According to r2SCAN with HSE06 band edges, the Si_Ge defect in GeO6S2 (P21/c, monoclinic) (under the most favorable growth conditions for the defect) (remark: further charges may be stable) has a formation energy with Fermi level in mid gap of 0.62 eV. At the r2SCAN with HSE06 band edges level, the Al_Zr defect in PZT 50/50 (Pb2ZrTiO6) (P4mm, tetragonal) (under the most favorable growth conditions for the defect) shows a formation energy with Fermi level in mid gap of 0.29 eV. At the r2SCAN with HSE06 band edges level, the Fe_Zn defect in FPSrZn (P4/nmm, tetragonal) (under the most favorable growth conditions for the defect) shows a formation energy with Fermi level in mid gap of 0.48 eV. At the r2SCAN with HSE06 band edges level, the N_i defect in CN2OSr2 (R-3m, rhombohedral) (under the most favorable growth conditions for the defect) shows a formation energy with Fermi level in mid gap of 3.88 eV. According to r2SCAN with HSE06 band edges, the Va_Mg defect in HgMg2S3 (Fdd2, orthorhombic) (8a site at x = 0, y = 0, z = 0, growth conditions giving the lowest defect formation energy) (remark: further charges may be stable) has a formation energy with Fermi level in mid gap of 2.03 eV. According to r2SCAN+rVV10 with HSE06 band edges, the I_Se defect in In6Se7 (P21/m, monoclinic) (crystallographic site 2e at (0.16, 0.25, 0.49), synthesis conditions most favoring the defect) (remark: further charges may be stable) has a formation energy with Fermi level in mid gap of 0.82 eV. According to r2SCAN+rVV10 with HSE06 band edges, the H_i defect in ordered Mg0.5Zn0.5Se (P3m1, trigonal) (under the most favorable growth conditions for the defect) has a formation energy with Fermi level in mid gap of 1.77 eV. According to r2SCAN with HSE06 band edges, the Va_H defect in H13LiMg4Os2 (P63/mmc, hexagonal) (2b site (0, 0, 0.25), in equilibrium with the compound's decomposition products) (remark: further charges may be stable) has a formation energy with Fermi level in mid gap of -0.05 eV.